DFT results

## Al4NiPtRu2 in R-3m
PBEsol results
D(E) averaged from about 0.2 eV below to about 0.2 eV above E_F: 0.394 states/eV per atom
Hill shear modulus: 95.23 GPa
aggregate Young's modulus Y (VRH): 247.8 GPa
c11: 354.1 GPa
c12: 142.2 GPa
c13: 125.7 GPa

## MgSnZr2 (100) surface in I4/mmm, 8.6 Å film
PBEsol results
D(E) averaged from about 0.2 eV below to about 0.2 eV above E_F: 0.921 states/eV per atom

## Pt3VZn2 (110) surface in P4/mmm, 7.8 Å film
vdW-DF3-opt1 results
D(E) averaged from about 0.2 eV below to about 0.2 eV above E_F: 0.775 states/eV per atom

## Pd2Sc2Sn (0001) surface in R-3m, 14.7 Å film
rMS-RPBEl results
D(E) averaged from about 0.2 eV below to about 0.2 eV above E_F: 0.584 states/eV per atom

## NiAgSe3 in C2/m
BEEF-vdW results
D(E) averaged from about 0.2 eV below to about 0.2 eV above E_F: 0.409 states/eV per atom

## AgNbS4Ta in P3m1, two-dimensional structure, 1 layer
r2SCAN+D3(BJ)-ATM results
D(E) averaged from about 0.2 eV below to about 0.2 eV above E_F: 0.360 states/eV per atom

## zirconium ditelluride (ZrTe2) in R-3m
r2SCAN+D3(BJ) results
D(E) averaged from about 0.2 eV below to about 0.2 eV above E_F: 0.217 states/eV per atom
⟨v_F⟩: 4.282 10⁵ m/s

## Ni5Al3 in Pbam, (100) surface, 4.9 Å film
r2SCAN+rVV10 results
D(E) averaged from about 0.2 eV below to about 0.2 eV above E_F: 0.776 states/eV per atom

## Al2Ir3Mo in P4/mmm
PBEsol results
D(E) averaged from about 0.2 eV below to about 0.2 eV above E_F: 0.309 states/eV per atom
Hill shear modulus: 155.9 GPa
aggregate Young's modulus Y (VRH): 393.7 GPa
c11: 520.1 GPa
c12: 127.4 GPa
c13: 205.6 GPa

## Ag8MgSn2 (110) surface in C2/m, 7.9 Å film
r2SCAN+rVV10 results
D(E) averaged from about 0.2 eV below to about 0.2 eV above E_F: 0.405 states/eV per atom

## Ta2WMo6 in C2/m, (110) surface, 8.4 Å film
r²SCAN results
D(E) averaged from about 0.2 eV below to about 0.2 eV above E_F: 0.781 states/eV per atom

## Hg2U (11-20) surface in P6/mmm, 10.1 Å film
MS-B86bl results
D(E) averaged from about 0.2 eV below to about 0.2 eV above E_F: 1.695 states/eV per atom
spin polarization P close to the Fermi level: 51.36 %
largest local magnetic moment (spin contribution): 3.048 μB